Simulation summary

| Compound | Case | Theory | Remark | Interlayer spacing d (between the facing atomic planes) [Å] | Dipole potential step (upper vacuum relative to lower vacuum) [mV] | Rigid-layer shear mode frequency [cm⁻¹] | Rigid-layer breathing mode frequency [cm⁻¹] | Atom-averaged electrostatic potential of the upper layer minus that of the lower layer [mV] |
|---|---|---|---|---|---|---|---|---|
| a parallel bilayer of WGe2N4 in AbBcBbA BcCaCcB stacking | sites lettered from the bottom, anions in capitals | optB86b-vdW | not checked against measurements | 2.866 | 113.5 | 14.6 | 24.4 | 111.9 |